Simulation summary

| crystal | system | method | remark | Bader charge on Ti in the ground state [e] | Bader charge on Ti in the core-hole state, including the charge of the hole [e] |
|---|---|---|---|---|---|
| clean C54 TiSi2(001) surface | surface Ti atom (bonded to H and 7 Si, and to C of the adsorbate; 0.1 Å below the adsorbate-free surface's top heavy atom) beside reacted Ta(NtBu)(NEt2)3 (split into C12H29N3Ta (on Si and Ti) and C4H10N (on Si and Ti)), adsorption density 0.64 nm⁻² | r2SCAN on r2SCAN+rVV10 geometries | the thin slab distorts; the surface is metastable, as it has a lower form; other products may be lower | 1.18 | 0.77 |